r2SCAN meta-GGA gives Pd₃PtCu₃ [R3̄] an occupation n_4d per Pd atom of 9.4, a palladium 4d band centre (filled states only, Fermi level at zero) of -2.65 eV, an occupation n_5d per Pt atom of 9.1, a platinum 5d band centre (filled states only, Fermi level at zero) of -2.97 eV, an occupation n_3d per Cu atom of 9.8 and a copper 3d band centre (filled states only, Fermi level at zero) of -2.28 eV.
r2SCAN meta-GGA predicts that MgTiPtGa [F4̄3m] has a real part of the relative permittivity at 633 nm of 0.56 and an imaginary part of the relative permittivity at 633 nm of 16.
r2SCAN meta-GGA predicts that Hf2Ta2Al3 [P6/mmm] has an interband ε2 at 0.5 eV of 60, an interband ε2 at 0.75 eV of 56, an interband ε2 at 1 eV of 44, an interband ε2 at 1.25 eV of 39, an interband ε2 at 1.5 eV of 39 and an interband ε2 at 2 eV of 29.
r2SCAN+rVV10 gives Cs2LiCu2Br6 [C2/m] a net magnetic moment μ of 0.1 Bohr magnetons per atom.